Calculations on SrV2(PO4)2·2H2O (C2/m, monoclinic) with r2SCAN+U shifted to the HSE06 gap yield a direct-transition absorption onset at α = 1 × 10⁴ cm⁻¹ of 4.88 eV, a calculated blueshift of the absorption onset from the bandgap of 0.92 eV, a direct-transition absorption onset at α = 10 × 10⁴ cm⁻¹ of 5.40 eV, an optical absorption coefficient for vertical transitions at a wavelength of 589 nm of 0.00 per μm and an ideal solar conversion efficiency of a 0.5 micron thick PV cell without phonon-assisted absorption of 0.0 %.
Calculations on TaTeO5 (P1, triclinic) with DFT-r2SCAN yield a mean Bader basin volume V_Bader of Ta of 9.4 Å3, a mean Bader basin volume V_Bader of Te of 11.3 Å3 and a mean Bader basin volume V_Bader of O of 13.2 Å3.
Calculations on In4SbTe3 (I4/mmm, tetragonal) with r2SCAN+rVV10 yield a 400–700 nm absorption cross section per volume of a sphere in water in the small-particle limit of 12 μm²/μm³ and a 700–1350 nm absorption cross section per volume of a sphere in water in the small-particle limit of 9.8 μm²/μm³.
With DFT-HSE06, we obtain for C12H26Cl2N2O2 (P-1) a calculated smallest valence-to-conduction band separation at the same k-point of 7.09 eV and a calculated E_gap with SO coupling of 7.08 eV.
With DFT-r2SCAN, we obtain for Sc3ZnO (P63/m) an absolute value of the nuclear quadrupole coupling constant of zinc of 0.844 MHz, a highest nuclear quadrupole resonance frequency of zinc of 0.253 MHz, a principal EFG component Vzz at the O site of -2.92 ×10²¹ V/m², an O-site field-gradient asymmetry parameter of 0.00, an absolute value of the nuclear quadrupole coupling constant of oxygen of 1.81 MHz and a highest nuclear quadrupole resonance frequency of oxygen of 0.542 MHz.
Calculations on sodium hexabromorhenate(IV) (Na2ReBr6) (R-3, rhombohedral) with r2SCAN+rVV10 yield a convex hull distance ΔE_hull of 0.0 meV per atom, a cohesive energy (E_coh) of 3.17 eV atom⁻¹, a density of 4.63 g/cm3 and an energy of formation including the spin-orbit interaction of -1.027 eV atom⁻¹.
Calculations on Ba2NiZn3Ge4 (P-4m2, tetragonal) with DFT-r2SCAN yield an absorptive part of the interband relative permittivity at 3 eV of 11 and an absorptive part of the interband relative permittivity at 5 eV of 8.0.
Calculations on MgZnAl14 (Amm2) with DFT-r2SCAN yield a heat of formation of 0.0 eV atom⁻¹.
Calculations on Na2PSeS2 (C2/m) with r2SCAN shifted to the HSE06 gap yield a refractive index in the long-wavelength limit of 2.09, a high-frequency dielectric constant of 4.35, a refractive index n (λ = 589 nm) of 2.17, a birefringence Δn at long wavelengths of 0.149, a birefringence at a wavelength of 589 nm of 0.163 and an Abbe no. of 18.
Calculations on Ba2SnP2 (P21/c, monoclinic) with r2SCAN+rVV10 yield a CBM effective mass of 0.68 mₑ.
Calculations on Li7AmO6 (R3) with DFT-r2SCAN yield a saturation magnetisation μ_0M_s of 0.33 T.
With r2SCAN+rVV10, we obtain for C20H13BrClN3O (P-1) a principal EFG component Vzz at the O site of -18.3 ×10²¹ V/m², an O-site field-gradient asymmetry parameter of 0.33, an absolute value of the nuclear quadrupole coupling constant of oxygen of 11.3 MHz, a highest nuclear quadrupole resonance frequency of oxygen of 3.33 MHz, a principal EFG component Vzz at the Br site of 73.4 ×10²¹ V/m² and a Br-site field-gradient asymmetry parameter of 0.12.
Calculations on LaY (R3m) with DFT-r2SCAN yield a ρλ along the worst axis of 56.0 ×10⁻¹⁶ Ω m² and a degree of spin polarization of the current of 0.0 %.
Calculations on SrRh3Sb2 (C2/m) with DFT-r2SCAN yield a heat of formation of -0.7 eV atom⁻¹.
Calculations on TlAuCl3 (C2/m, monoclinic) with r2SCAN+rVV10 yield an average volume per atom of 27 Å³/atom.
With DFT-r2SCAN, we obtain for TaFeNi (Imma, orthorhombic) an average volume per atom of 13 Å³/atom.
Calculations on Ag4Au5Ga (P-1) with DFT-r2SCAN yield a C11 of 160 GPa, a C12 of 99.7 GPa, a C13 of 108 GPa, a C22 of 168 GPa, a C23 of 110 GPa and a C33 of 154 GPa.
With DFT-r2SCAN, we obtain for TbMn4Al8 (I4/mmm, tetragonal) (remark: With all its spins parallel, the crystal lies 21 meV per spin above this order in r2SCAN, which is far less than in the model. So its spins don't follow the model, and none of these values can be relied on) a TMF (4f moments excluded) of 1030 K, a Curie–Weiss temperature excluding 4f moments of -851 K, a magnon bandwidth of 320 meV and a spin-wave velocity along the fastest direction of 110 km s⁻¹.
With DFT-r2SCAN, we obtain for CaMgGa (P-62m, hexagonal) a mean Bader basin volume V_Bader of Ca of 15.6 Å3, a mean Bader basin volume V_Bader of Mg of 10.6 Å3 and a mean Bader basin volume V_Bader of Ga of 46.6 Å3.
With DFT-r2SCAN, we obtain for Na2LiOCl (P4/mmm, tetragonal) a CBM effective mass of 0.43 mₑ.
With DFT-r2SCAN, we obtain for Sr2Al3Si (Pmm2, orthorhombic) a principal EFG component Vzz at the Si site of -0.79 ×10²¹ V/m² and a Si-site field-gradient asymmetry parameter of 0.28.
With DFT-r2SCAN, we obtain for LiTlZn2O4 (I-42m, tetragonal) a density of states effective mass for electrons of 0.21 mₑ, a 300 K effective density of conduction-band states NC of 2.4e+18 cm⁻³, an energy offset of the second conduction band from the first of 4.90 eV, an effective hole mass of 1.7 mₑ, a mh* (DOS) of 3.4 mₑ and an effective density of states in the valence band at 300 K of 1.5e+20 cm⁻³.
With DFT-r2SCAN, we obtain for Ba5I2O12 (Pnma) an average volume per atom of 16 Å³/atom.
With r2SCAN+U, we obtain for MgW2O6 (Pmn21, orthorhombic) a C11 of 394 GPa, a C12 of 48.7 GPa, a C13 of 52.7 GPa, a C22 of 221 GPa, a C23 of 119 GPa and a C33 of 224 GPa.
Calculations on Ba2Pd3Bi5 (Ibam, orthorhombic) with r2SCAN+rVV10 yield a Ba 5p orbital occupancy per atom of 6.0, a DOS-weighted average of E − EF over occupied Ba 5p states of -14.09 eV, a Pd 4d orbital occupancy per atom of 9.4, a DOS-weighted average of E − EF over occupied Pd 4d states of -3.02 eV, a Bi 6s orbital occupancy per atom of 1.8 and a DOS-weighted average of E − EF over occupied Bi 6s states of -11.16 eV.
With r2SCAN+U shifted to the HSE06 gap, we obtain for Ca2MnAl2Si3O12(OH) (P21/m) a refractive index in the long-wavelength limit of 1.72, a high-frequency dielectric constant of 2.97, a refractive index n (λ = 589 nm) of 1.74, a birefringence Δn at long wavelengths of 0.064, a birefringence at a wavelength of 589 nm of 0.076 and an Abbe no. of 43.
Calculations on Ca3Au2Bi3 (Cmcm, orthorhombic) with r2SCAN+rVV10 yield an average volume per atom of 27 Å³/atom.
Calculations on hexagonal CoNiP (P-62m) with DFT-r2SCAN yield an avg. Bader charge (Co) of 0.14 e, an avg. Bader charge (Ni) of 0.28 e and an avg. Bader charge (P) of -0.42 e.
With DFT-r2SCAN, we obtain for TiNiRuGa (F-43m, cubic) a Ga 4s orbital occupancy per atom of 1.2, a DOS-weighted average of E − EF over occupied Ga 4s states of -7.87 eV, a Ga 4p orbital occupancy per atom of 2.5 and a DOS-weighted average of E − EF over occupied Ga 4p states of -3.96 eV.
Calculations on LuOBr (R-3m) with r2SCAN+rVV10 yield a principal EFG component Vzz at the Lu site of 0.73 ×10²¹ V/m², a Lu-site field-gradient asymmetry parameter of 0.00, an absolute value of the nuclear quadrupole coupling constant of lutetium of 61.4 MHz, a highest nuclear quadrupole resonance frequency of lutetium of 13.2 MHz, a principal EFG component Vzz at the O site of -1.98 ×10²¹ V/m² and an O-site field-gradient asymmetry parameter of 0.00.
With r2SCAN+rVV10 shifted to the HSE06 gap, we obtain for Ba2CdNpS5 (Cmc21, orthorhombic) a refractive index at 589 nm for light polarized along a of 2.51, a nb(589 nm) of 2.47 and a c-axis refractive index at 589 nm of 2.38.
With DFT-r2SCAN, we obtain for NiPd5As4 (C2/m, monoclinic) a bare plasma frequency ωpl of 4.36 eV, an rms band velocity at the Fermi level of 5.57 ×10⁵ m/s, a ρ0 × λ of 15.2 ×10⁻¹⁶ Ω m², a min. plasma freq. of 3.81 eV, a maximum plasma frequency of 4.78 eV and a product of resistivity and electron mean free path along the most favourable axis of 12.9 ×10⁻¹⁶ Ω m².